formula & space group & system & functional & result \\
\hline
Ti2Al & P6_3/mmc & neutral point defect V_Ti (14-fold site), simulation box of 36 atoms & DFT-PBEsol & density of states within about 0.4 eV of the Fermi energy 1.052 states/eV per atom \\
LuNi & Pnma & - & DFT (r2SCAN) & density of states within about 0.2 eV of the Fermi energy 0.589 states/eV per atom \\
MgAu5Cu4 & P4/mmm & neutral point defect V_Cu (next to 8 Au and 6 Cu), vs. pure elements, 40 atoms/cell & DFT-PBEsol & E_form 0.7 eV \\
PdZn3 & C2/m & neutral point defect N_i, simulation box of 32 atoms & DFT (r2SCAN) & density of states within about 0.4 eV of the Fermi energy 0.257 states/eV per atom \\